DFT results

A neutral Mg-on-Ge antisite in Mg2SnGeO6 in R3 (40-atom cell) was studied in PW91, where its total magnetic moment per cell equals 2 μ_B and its maximum local spin moment equals 0.194 μ_B.

A neutral N self-interstitial in scandium aluminum indium nitride Sc3AlIn2N6 in #157 (36-atom cell) was studied in r2SCAN+D3(BJ), where its total magnetic moment per cell equals 1 μ_B and its maximum local spin moment equals 0.221 μ_B.

A neutral S-on-Fe antisite in marcasite FeS2 in Pnnm (24-atom cell) was studied in LDA (remark: doubtful: the moment doesn't fit the electron count, so bands are partly filled on this k-mesh), where its total magnetic moment per cell equals 1.475 μ_B and its maximum local spin moment equals 0.290 μ_B.

An In atom occupying a Sn lattice site in tin silicide SnSi11 in #115 (1 in 4) was studied in r2SCAN (remark: doubtful), where its total magnetic moment per cell equals 0.336 μ_B and its maximum local spin moment equals 0.033 μ_B.

Within PBEsol, a neutral Ba vacancy in rock-salt BaSe in Fm-3m (32-atom cell) (remark: doubtful: the moment doesn't fit the electron count, so bands are partly filled on this k-mesh) is found to have a total magnetic moment per cell of 1.777 μ_B and a maximum local spin moment of 0.175 μ_B.

Within WC, a neutral Al vacancy defect (site 4 of 7) in Al7P6As in #8 (42-atom cell) (remark: doubtful) is found to have a total magnetic moment per cell of 0.466 μ_B and a maximum local spin moment of 0.068 μ_B.

A neutral Mo-on-Se antisite (site 1 of 4) in W3MoSe8 in Pmm2 (24-atom cell) was studied in rev-vdW-DF2, where its total magnetic moment per cell equals 2.001 μ_B and its maximum local spin moment equals 1.447 μ_B.

A C atom occupying a N lattice site (site 6 of 6) in indium aluminum nitride InAlN2 in #8 (1 in 18) was studied in PBE, where its total magnetic moment per cell equals 0.999 μ_B and its maximum local spin moment equals 0.231 μ_B.

An Al atom occupying a Sn lattice site in zinc tin nitride in #160 (1 in 7) was studied in PBE+D3(BJ) (remark: doubtful), where its total magnetic moment per cell equals 0.000 μ_B and its maximum local spin moment equals 0.000 μ_B.

Within r2SCAN, a neutral Hf-on-Ba antisite (site 2 of 2) in Ba3HfTi2O9 in Pmm2 (30-atom cell) is found to have a total magnetic moment per cell of 2 μ_B and a maximum local spin moment of 0.308 μ_B.

Within PBEsol, a Nb atom occupying a Hf lattice site (site 1 of 2) in hafnium zirconium oxide Hf3ZrO8 in #38 (1 in 6) is found to have a total magnetic moment per cell of 0.999 μ_B and a maximum local spin moment of 0.725 μ_B.

Within WC, a Cu atom occupying a Zn lattice site in ZnN2H4Se in #4 (1 in 4) (remark: doubtful) is found to have a total magnetic moment per cell of 0.333 μ_B and a maximum local spin moment of 0.154 μ_B.

An O atom occupying a N lattice site (site 2 of 4) in titanium molybdenum nitride TiMoN2 in #156 (25% O) was studied in r2SCAN (remark: doubtful), where its total magnetic moment per cell equals 0.227 μ_B.

Within PBE+D3(BJ), a neutral Ga vacancy in zinc-blende GaAs in F-43m (32-atom cell) (remark: doubtful: the moment doesn't fit the electron count, so bands are partly filled on this k-mesh) is found to have a total magnetic moment per cell of 1.666 μ_B and a maximum local spin moment of 0.103 μ_B.

A neutral O interstitial defect in silicon carbide in #187 (36-atom cell) was studied in LDA (remark: doubtful: the moment doesn't fit the electron count, so bands are partly filled on this k-mesh), where its total magnetic moment per cell equals 0.698 μ_B and its maximum local spin moment equals 0.211 μ_B.

A P atom occupying a S lattice site (site 1 of 2) in Zn3S2Se in #4 (1 in 8) was studied in PBEsol (remark: doubtful), where its total magnetic moment per cell equals 0.235 μ_B and its maximum local spin moment equals 0.056 μ_B.

A neutral Ga vacancy defect in GaIn3Se3S in #156 (32-atom cell) was studied in PBE+D3(BJ) (remark: doubtful: the moment doesn't fit the electron count, so bands are partly filled on this k-mesh), where its total magnetic moment per cell equals 0.558 μ_B and its maximum local spin moment equals 0.037 μ_B.

N substituting for O (site 2 of 4) in MgCdS2O8 in Amm2 (6.25% N) was studied in PBE+D3, where its total magnetic moment per cell equals 1 μ_B and its maximum local spin moment equals 0.279 μ_B.

Within r2SCAN, a Pb atom occupying a Ga lattice site in gallium aluminum oxide GaAlO3 in #155 (1 in 8) is found to have a total magnetic moment per cell of 1 μ_B and a maximum local spin moment of 0.242 μ_B.

Within PBE+D3, a S atom occupying a Br lattice site in Cs2IBr in #139 (under -0.8% of biaxial strain in the (001) plane, 1 in 8) is found to have a total magnetic moment per cell of 1 μ_B and a maximum local spin moment of 0.817 μ_B.

Within r2SCAN, Hg substituting for Al in In2AlN3 in P3m1 (1 in 4) is found to have a total magnetic moment per cell of 1 μ_B and a maximum local spin moment of 0.384 μ_B.

A N atom occupying an O lattice site in magnesium manganite in #88 (6.25% N) was studied in PBEsol (remark: not the ground state; doubtful: the moment doesn't fit the electron count, so bands are partly filled on this k-mesh), where its total magnetic moment per cell equals 30.66 μ_B and its maximum local spin moment equals 3.618 μ_B.

Sb substituting for S (next to 1 Mg and 3 Zn) in Mg2Zn2S3Se in P3m1 (under +1.6% of biaxial strain in the (0001) plane (on the ordered crystal's own axes), 8.33% Sb) was studied in PBE (remark: doubtful: the moment doesn't fit the electron count, so bands are partly filled on this k-mesh), where its total magnetic moment per cell equals 0.556 μ_B and its maximum local spin moment equals 0.123 μ_B.

Sb substituting for Se in Bi2O2Se in I4/mmm (1 in 5) was studied in PW91 (remark: doubtful), where its total magnetic moment per cell equals 0.991 μ_B and its maximum local spin moment equals 0.234 μ_B.

A Mg atom occupying a Li lattice site in lithium chromium oxide LiCr3O8 in #58 (1 in 4) was studied in r2SCAN+rVV10 (remark: not the ground state), where its total magnetic moment per cell equals 13 μ_B and its maximum local spin moment equals 2.329 μ_B.

Within WC, a Si atom occupying a N lattice site (site 2 of 3) in gallium aluminum nitride GaAl5N6 in #157 (1 in 18) is found to have a total magnetic moment per cell of 1 μ_B and a maximum local spin moment of 0.209 μ_B.

Within PBEsol, P substituting for Se (site 5 of 5) in CdZn4Se5 in Cm (1 in 15) (remark: doubtful: the moment doesn't fit the electron count, so bands are partly filled on this k-mesh) is found to have a total magnetic moment per cell of 0.556 μ_B and a maximum local spin moment of 0.100 μ_B.

Ti substituting for Nb in TaNbO5 in P1 (1 in 4) was studied in PBE (remark: doubtful: the moment doesn't fit the electron count, so bands are partly filled on this k-mesh), where its total magnetic moment per cell equals 0.515 μ_B and its maximum local spin moment equals 0.067 μ_B.

A neutral In vacancy defect in 3R-copper indium oxide (28-atom cell) was studied in AM05, where its total magnetic moment per cell equals 3 μ_B and its maximum local spin moment equals 0.258 μ_B.

An In atom occupying a Hg lattice site (site 1 of 2) in cesium potassium mercury antimonide CsK3Hg4Sb4 in #10 (12.5% In) was studied in PBE (remark: doubtful), where its total magnetic moment per cell equals 0.334 μ_B and its maximum local spin moment equals 0.027 μ_B.

Within PBEsol, a Sb atom occupying a Ge lattice site in ZnBa2Ge2O7 in #113 (1 in 4) is found to have a total magnetic moment per cell of 0.999 μ_B and a maximum local spin moment of 0.196 μ_B.

Within PBEsol, a Co atom occupying an Ag lattice site (next to 3 F and 2 N) in Nb2Ag2N3F3 in #5 (25% Co) is found to have a total magnetic moment per cell of 2 μ_B and a maximum local spin moment of 1.700 μ_B.